Calculated properties

Calculations on a neutral Ni-site vacancy (V_Ni) in 2H-SrNiO3 (nickel chemical potential at its upper limit) with r2SCAN+U (remark: Another defect let the crystal relax to a form that is 13 meV per atom lower, so the crystal is unstable at 0 K, and these numbers are for the undistorted form) yield an energy of formation of 4.2 eV.

Calculations on a neutral Bi-site vacancy (V_Bi) in BiScO3 (Pnma) (Wyckoff position 8d at (0.13, 0.0, 0.32), in the Bi-rich limit) with r²SCAN yield an energy of formation of 6.0 eV.